compound	symmetry	lab value	method	result
Cs2CaCdH6	Fm-3m	-	PBE0	calculated min. direct gap 4.35 eV; crystallographic density D_x 4.01 g/cm^3
K2TiS3	Amm2	-	r2SCAN	magnetization M 0.00 μ_B/atom
LaIrSi2	Cmcm	-	PBE	mean atomic volume 19.6 Å³/atom
MnB2O4	C2	-	r²SCAN+U	crystallographic density D_x 3.30 g/cm^3
CsSnI3 (cesium tin iodide)	Pnma	-	r²SCAN+rVV10	E_form -1.05 eV atom⁻¹
FeGe2 (iron digermanide)	I4/mcm	density 7.7 g/cm³ (tetragonal)	PBEsol	crystallographic density D_x 8.11 g/cm^3; density of states at the Fermi energy 0.32 per eV per atom
Li2Cr2O7 (lithium dichromate)	P-31m	-	r2SCAN	magnetization M 0.00 μ_B/atom
CuBeP	P4/nmm	-	r2SCAN	crystallographic density D_x 4.58 g/cm^3
Cr2Be3Si	P6_3/mmc	-	r2SCAN	mean atomic volume 10.0 Å³/atom
HfTiF6	Fm-3m	-	r2SCAN	magnetization M 0.00 μ_B/atom
RbGd3S5	Cmcm	-	PBE	crystallographic density D_x 4.92 g/cm^3; ΔE vs. competing phases 43 meV atom⁻¹; cohesion energy 4.97 eV atom⁻¹
ferroelastic lead phosphate	-	density 7.43 g/cm³ (low-temperature monoclinic, single crystal, X-ray density)	r²SCANh	calculated min. direct gap 5.01 eV; calculated E_g (with SOC) 4.46 eV; crystallographic density D_x 7.26 g/cm^3; ΔE vs. competing phases -15 meV atom⁻¹
Li5HgTl	R3m	-	r2SCAN	crystallographic density D_x 5.84 g/cm^3; ΔE vs. competing phases 4 meV atom⁻¹; cohesion energy 1.77 eV atom⁻¹; density of states at the Fermi energy 0.36 per eV per atom
Sr2HgO3	Amm2	-	r2SCAN	mean atomic volume 18.1 Å³/atom
Na5Cu3Au2O10	C2/m	-	r²SCAN+rVV10	shear modulus G 35 GPa; Young's modulus 91 GPa
MnWBr5	C2/m	-	r²SCAN+U+rVV10	mean atomic volume 30.1 Å³/atom
K2MoCl4	P4/mmm	-	HSEsol	magnetization M 0.00 μ_B/atom
K2Sr2W3O12	C222	-	r2SCAN	crystallographic density D_x 4.45 g/cm^3; ΔE vs. competing phases 82 meV atom⁻¹; cohesion energy 5.95 eV atom⁻¹
GdInF6	R-3	-	r2SCAN	mean atomic volume 18.9 Å³/atom
PtO2 (platinum dioxide)	Pa-3	PtO2 (α, P-3m1): highest zone-centre phonon 560 cm⁻¹ (Eg, highest of Raman-active modes only, Raman scattering)	a learned potential, harmonic, on a structure that the potential relaxed and DFT didn't	wavenumber of the lowest-lying q = 0 optical phonon computed with an ML potential (negative for an unstable mode) 178 cm-1; highest zone-centre mode wavenumber from an ML force field neglecting LO/TO splitting 739 cm-1; phonon ω_min over cell-doubling q (ML potential, < 0 if imaginary) 123 cm-1; imaginary soft-mode frequency from an ML potential (most negative value, 0 if none) 0 cm-1; maximum phonon frequency (machine-learning potential) 759 cm-1; average vibrational frequency calculated with a machine-learned force field 437 cm-1
α-beryllium bromide	-	cohesive energy 220.1 kcal/mol	diffusion Monte Carlo on cohesion (with LDA's fixed nodes)	diffusion Monte Carlo cohesive energy 3.30 eV atom⁻¹
LiSbS2	C2/m	-	r2SCAN	magnetization M 0.00 μ_B/atom
LiRuIn2	Fm-3m	-	r2SCAN	crystallographic density D_x 8.30 g/cm^3; ΔE vs. competing phases 54 meV atom⁻¹; cohesion energy 3.38 eV atom⁻¹; density of states at the Fermi energy 0.49 per eV per atom
Tl3TaSe4 (thallium tantalum selenide)	I-43m	-	PBE	magnetization M 0.00 μ_B/atom